Formula	Space group	System	Theory	Remark	Result
Y₂ScN₃	P3̄m1, #164	Zr(Y)	r²SCAN with HSE06 band edges	further charges may be stable; Its formation energy is below zero at every Fermi level, so either the crystal takes up this defect in bulk, or a competing phase that would limit it isn't listed	transition level ε(+1/0) measured from the VBM 0.99 eV; transition level ε(+1/0) measured down from the CBM 0.00 eV
Ir₄Ge₅	P4̄c2, #116	(104) slab, top layer Ge, then Ge and Ge and, on the other side, top layer 2 Ge, then Ge	DFT-r2SCAN	-	avg. surface energy γs 1.47 J m-2; azimuthally averaged mean surface stress (tensile > 0) 1.0 N/m
Zn₂GaO₂N	Cmc2₁, #36	Mg(Ga)	DFT-HSE06	-	transition level ε(0/-1) measured from the VBM 0.93 eV; transition level ε(0/-1) measured down from the CBM 1.71 eV
umangite (Cu₃Se₂)	-	(110) slab, top layer a half-occupied layer of Cu, then Se and, on the other side, top layer a half-occupied layer of Cu, then Cu₂Se₂	DFT-r2SCAN	-	avg. surface energy γs 0.55 J m-2; azimuthally averaged mean surface stress (tensile > 0) 1.1 N/m
Ag₁₀Si₄O₁₃	P1̄, #2	N(O), 2i site at (0.18, 0.12, 0.22), in equilibrium with the host's decomposition products	r²SCAN with HSE06 band edges	further charges may be stable	formation energy at the VBM for charge state -1 5.62 eV
Cu2MgSiTe4	I-42m	Cu on Mg's site, in the growth that favours it most	r²SCAN+rVV10 with HSE06 band edges	-	defect formation energy with EF halfway between the VBM and CBM -0.19 eV
HfTi₂Pt₄Sb₄	I4̄2m, #121	(101) slab, top layer Sb, then Pt	DFT-r2SCAN	-	E_vac − EF 4.64 eV
Mg2HgCdSe4	I-42m	(101) surface, ending in half a plane of Se over Mg, Se and Cd, from the bulk band edges	DFT-HSE06	-	ionization energy 6.52 eV
Rb2B12H12	Fm-3	(331) surface, ending in H (out of BH) over H (out of BH2), BH (out of B2H), H (out of BH), B (out of BH), B (out of B2H), B, RbH, BH (out of BH2), BH, B (out of BH) and BH2, from the bulk band edges	DFT-r2SCAN	-	ionization energy 7.47 eV
ordered Mg₀.₁₂₅Zn₀.₈₇₅O	Cm, #8	(010) slab, top layer MgZn₃O₄, then Zn₄O₄, from the bulk band edges	DFT-r2SCAN	-	ionization energy 5.91 eV
K2SeBr6	P4/mnc	(101) surface, ending in Br over KBr, from the bulk band edges	r²SCAN+rVV10	-	conduction band minimum below the vacuum level 4.51 eV
wurtzite ZnO	P63mc	Ga on Zn's site next to Ga on Zn's site	PBE0	-	binding energy of the complex (isolated defects minus complex) for (Ga(Zn)-Ga(Zn))⁺² from Ga(Zn)⁺¹ + Ga(Zn)⁺¹ -0.56 eV